compound	symmetry	system	method	result
Cu<sub>2</sub>Ir	P-3m1	-	DFT (PBE)	lowest zone-centre optic mode frequency (negative when imaginary) 85.72 cm^-1
ordered AlP<sub>0.25</sub>As<sub>0.5</sub>Sb<sub>0.25</sub>	I-42m	-	PET-OMAD-S (machine-learned potential)	lowest zone-centre optic mode frequency (negative when imaginary) 83.92 cm^-1
PdIr<sub>2</sub>	I4/mmm	uniaxial [001] strain of -3%	PET-MAD-S 1.6 (machine-learned potential)	lowest zone-centre optic mode frequency (negative when imaginary) 127.5 cm^-1
SnAgN	P6<sub>3</sub>mc	-	SevenNet-0 (machine-learned potential)	lowest zone-centre optic mode frequency (negative when imaginary) -41.77 cm^-1
ordered Rb<sub>0.5</sub>Na<sub>0.5</sub>F	R-3m	-	DFT (PBE)	lowest zone-centre optic mode frequency (negative when imaginary) 95.23 cm^-1; average electronic part of the relative permittivity 2.030; orientationally averaged refractive index in the long-wavelength limit 1.425; birefringence (n<sub>e</sub> − n<sub>o</sub>) -0.002
Cu2SbBr	R-3m	-	DFT (PBE)	lowest zone-centre optic mode frequency (negative when imaginary) 29.39 cm^-1
MoSeTe	P6<sub>3</sub>mc	external pressure of 2 GPa	rev-vdW-DF2	lowest zone-centre optic mode frequency (negative when imaginary) 32.58 cm^-1
AuInSb<sub>2</sub>	P3m1	constrained to the InGaSb<sub>2</sub> lattice	PET-OMAD-S (machine-learned potential)	lowest zone-centre optic mode frequency (negative when imaginary) 26.57 cm^-1
rock-salt ZnO	Fm-3m	+2% uniaxial strain along [110], other dimensions held	SevenNet-l3i5+D3(BJ) (machine-learned potential)	lowest zone-centre optic mode frequency (negative when imaginary) 184.7 cm^-1
ordered W<sub>0.25</sub>Mo<sub>0.75</sub>S<sub>1.25</sub>Se<sub>0.75</sub>	Pm	uniaxial [010] strain of +2%	PBE+D3(BJ)	lowest zone-centre optic mode frequency (negative when imaginary) 30.30 cm^-1; average electronic part of the relative permittivity 13.12; orientationally averaged refractive index in the long-wavelength limit 3.623
FePtNi2	Cmmm	-	EAM (force field)	lowest zone-centre optic mode frequency (negative when imaginary) 76.25 cm^-1
AuGaSe2	R3m	-	MACE-MPA-0 (machine-learned potential)	lowest zone-centre optic mode frequency (negative when imaginary) 38.66 cm^-1